According to MEAM (force field), Ni3Al4 (C2/m) (remark: doubtful: it relaxed to a cell whose proportions differ from the given one's by over 8%) has a lowest optical phonon at the zone centre (negative if imaginary) of 163.9 cm⁻¹.

According to PBE+D3(BJ), WMoS3Se (P3m1, No. 156) (-1.5% biaxial strain parallel to (0001)) has a lowest optical phonon at the zone centre (negative if imaginary) of 33.66 cm⁻¹, a mean electronic relative permittivity of 12.66 and a long-wavelength refractive index (mean over directions) of 3.558.

According to PBEsol, orthorhombic BaTiO3 (-1% biaxial strain parallel to (100)) has a lowest optical phonon at the zone centre (negative if imaginary) of -152.3 cm⁻¹, a mean electronic relative permittivity of 6.237 and a long-wavelength refractive index (mean over directions) of 2.497. Experimentally, unstrained BaTiO3 (P4mm) has an electronic permittivity of 5.76 (square of refractive index). Experimentally, unstrained BaTiO3 (orthorhombic, Amm2) has a refractive index of 2.395 (at 589 nm, least principal value).

At the LDA level, HfO2 (P42/nmc) (at 2 GPa) shows a lowest optical phonon at the zone centre (negative if imaginary) of 107.5 cm⁻¹, a mean electronic relative permittivity of 5.230, a long-wavelength refractive index (mean over directions) of 2.287 and a birefringence (extraordinary less ordinary index) of -0.099. Experiment gives HfO2 (phase not stated) at ambient pressure an electronic permittivity of 4 (refractive index squared) and a refractive index of 2.122 (at 589 nm).

At the PBE level, LaIn2N3 (P-3m1, No. 164) shows a lowest optical phonon at the zone centre (negative if imaginary) of 65.27 cm⁻¹.

According to PBEsol, K4CdP2 (R-3m, No. 166) has a lowest optical phonon at the zone centre (negative if imaginary) of 52.14 cm⁻¹.

At the SevenNet-0 (machine-learned potential) level, GeBiSbSe4 (I-4m2, No. 119) shows a lowest optical phonon at the zone centre (negative if imaginary) of -123.7 cm⁻¹.

According to PBEsol, RbCaInP2 (P-4m2) (+1.2% biaxial strain in the (001) plane) has a lowest optical phonon at the zone centre (negative if imaginary) of 45.52 cm⁻¹.

At the PET-MAD-S 1.6 (machine-learned potential) level, InGaAl3As5 (R3m) shows a lowest optical phonon at the zone centre (negative if imaginary) of 41.56 cm⁻¹.

According to LDA, a sheet of InGaSSe (under an in-plane biaxial strain of -1.5%) has a lowest optical phonon at the zone centre (negative if imaginary) of 52.12 cm⁻¹.

According to PBE, SnNbGe2 (P-4m2, No. 115) has a lowest optical phonon at the zone centre (negative if imaginary) of 19.05 cm⁻¹.

At the r²SCAN level, Sc3InGa2N6 (P3m1, No. 156) (-3.6% biaxial (0001) strain at constant perpendicular cell length) shows a lowest optical phonon at the zone centre (negative if imaginary) of 87.69 cm⁻¹, a mean electronic relative permittivity of 8.194 and a long-wavelength refractive index (mean over directions) of 2.863.